{"formula": "AlInN2", "sg": "P-4m2", "case": "on the lattice of AlGaN2", "xc": "r²SCAN", "hole effective mass (harmonic mean over directions) [m_0]": 0.496}
{"formula": "HfTa₃C₄", "sg": "Pm3̄m", "xc": "vdW-DF-cx", "calculated bandgap energy [eV]": 0.00}
{"formula": "Zr₃Ge₃N₈", "sg": "C2", "xc": "HSE06@PBE", "calculated bandgap energy [eV]": 2.89}
{"formula": "SiSn", "sg": "Fm3̄m", "xc": "PET-MAD-S 1.6 (machine-learned potential)", "ΔE (vs. P3̄m1 phase) [meV per atom]": 210.1}
{"formula": "Ag₂Hg", "sg": "I4/mmm", "xc": "PET-OMAD-S (machine-learned potential)", "E_form [eV per atom]": 0.01}
{"formula": "Mg₂CdPb", "sg": "Pmm2", "case": "-2% (100) biaxial strain", "xc": "PBE", "longest Cd bond length in the first coordination shell [Å]": 3.427, "strain along the (100) plane normal [%]": 1.670}
{"formula": "GeBiSb₃Te₇", "sg": "P3m1", "xc": "rev-vdW-DF2", "mean atomic volume [Å3/atom]": 32.0}
{"formula": "InGaAsSb", "sg": "I4̄m2", "xc": "PET-OMat-S (machine-learned potential)", "total energy with respect to the Pmm2-ordered phase [meV per atom]": 3.939}